TiSnBa2O6 in P4/mmm | SevenNet-0 (machine-learned potential) | formation energy -2.68 eV/atom
CdSb in F-43m | PET-OMat-S (machine-learned potential) | formation energy 0.17 eV/atom [measured: CdSb (Pbca): formation enthalpy = -14.4 kJ/mol (298 K)]